First-principles data

At the optB86b-vdW level, CrPt12 (space group Im-3) (remark: not the ground state) shows a calculated bandgap energy of 0.0 eV.
At the mBJ level, Ag$_3$HfF$_7$ (space group Cm) (+1.2% strain applied along the [100] axis) shows a calculated bandgap energy of 3.8 eV.
At the DFT-HSE06 level, SO2 (space group Ima2) shows a calculated bandgap energy of 4.9 eV.
According to DFT-HSE06, In$_2$GaAl$_2$N$_5$ (space group I$\bar{4}$m2) has a calculated bandgap energy of 2.1 eV.
According to PBE0, stannite Cu₂HgSnTe₄ (+3% biaxial strain in the (100) plane, other dimensions held) (remark: doubtful: the run may have ended in a false, metastable or unconverged electronic or spin state) has a calculated bandgap energy of 0.2 eV.
According to DFT-HSE06, tin telluride (space group Pnma) (ε$_{biax}$ = +2.4% in the (100) plane, all other strains zero) has a calculated bandgap energy of 1.0 eV. As measured, unstrained SnTe (Fm-3m) has a band gap of 0.18 eV.
According to DFT-HSE06, MgAg$_2$Sn (space group P4/mmm) has a calculated bandgap energy of 0.0 eV.
At the DFT-r2SCAN level, InGa2Sc3N6 (space group Amm2) (+1% biaxial strain in the (001) plane) shows a calculated bandgap energy of 0.7 eV.